* MnFeGaO4 in Imma, at 600 K: r2SCAN+U lattice thermal conductivity (a) 7.1 W/(m K), lattice thermal conductivity (b) 7.0 W/(m K), lattice thermal conductivity (c) 7.4 W/(m K)
* LaZnPO in P4/nmm, absolute temperature 600 K: r2SCAN meta-GGA lattice thermal conductivity 3.8 W/(m K), isotopically pure lattice thermal conductivity 3.8 W/(m K), lattice thermal conductivity in 100 nm grains 3.1 W/(m K), lattice thermal diffusivity 1.7 mm²/s, isochoric heat capacity 2.22 MJ/(m³ K), heat capacity weighted anharmonic linewidth percent of frequency 4.5
* BaTm2ZnO5 in Pnma, absolute temperature 600 K: r2SCAN meta-GGA lattice thermal conductivity (a) 2.4 W/(m K), lattice thermal conductivity (b) 2.9 W/(m K), lattice thermal conductivity (c) 2.3 W/(m K)
* Ag2MnSnTe4 in I-42m, at 300 K: r2SCAN+rVV10 lattice thermal conductivity (a) 1.1 W/(m K), lattice thermal conductivity (b) 1.1 W/(m K), lattice thermal conductivity (c) 0.88 W/(m K)
* CoIn2TeO8 in Cmmm, absolute temperature 300 K: r2SCAN+U lattice thermal conductivity 9.5 W/(m K), isotopically pure lattice thermal conductivity 9.6 W/(m K), lattice thermal conductivity in 100 nm grains 7.2 W/(m K), lattice thermal diffusivity 3.5 mm²/s, isochoric heat capacity 2.72 MJ/(m³ K), heat capacity weighted anharmonic linewidth percent of frequency 2.4
* 27R-SiC in R3m, at 600 K: r2SCAN meta-GGA lattice thermal conductivity 130 W/(m K), isotopically pure lattice thermal conductivity 140 W/(m K), lattice thermal conductivity in 100 nm grains 60 W/(m K), lattice thermal diffusivity 40 mm²/s, isochoric heat capacity 3.33 MJ/(m³ K), heat capacity weighted anharmonic linewidth percent of frequency 0.37
* BaAuO2 in C2/m, absolute temperature 300 K: r2SCAN meta-GGA lattice thermal conductivity (a) 5.1 W/(m K), lattice thermal conductivity (b) 2.5 W/(m K), lattice thermal conductivity (c) 2.8 W/(m K)
* Ga3AlSe4 in P63mc, at 600 K: r2SCAN+rVV10 lattice thermal conductivity (a) 12 W/(m K), lattice thermal conductivity (b) 12 W/(m K), lattice thermal conductivity (c) 0.44 W/(m K)
* In2Se3 in I4_1md, absolute temperature 300 K: r2SCAN+rVV10 lattice thermal conductivity 0.98 W/(m K), isotopically pure lattice thermal conductivity 0.98 W/(m K), lattice thermal conductivity in 100 nm grains 0.70 W/(m K), lattice thermal diffusivity 0.82 mm²/s, isochoric heat capacity 1.19 MJ/(m³ K), heat capacity weighted anharmonic linewidth percent of frequency 3.2; vs measured: In2Se3 (α1, hexagonal): thermal conductivity 1.05 W/(m K) (300 K, lattice part)
* PdGaCrO6 in P4_2nm, absolute temperature 300 K: r2SCAN meta-GGA lattice thermal conductivity (a) 15 W/(m K), lattice thermal conductivity (b) 15 W/(m K), lattice thermal conductivity (c) 21 W/(m K)
* K4MnMo4O15 in P-3, at 300 K: r2SCAN+U lattice thermal conductivity 0.93 W/(m K), isotopically pure lattice thermal conductivity 0.93 W/(m K), lattice thermal conductivity in 100 nm grains 0.85 W/(m K), lattice thermal diffusivity 0.46 mm²/s, isochoric heat capacity 2.03 MJ/(m³ K), heat capacity weighted anharmonic linewidth percent of frequency 4.3
* K2Ti(IO3)6 in R-3, at 300 K: r2SCAN meta-GGA lattice thermal conductivity (a) 1.4 W/(m K), lattice thermal conductivity (b) 1.4 W/(m K), lattice thermal conductivity (c) 1.3 W/(m K)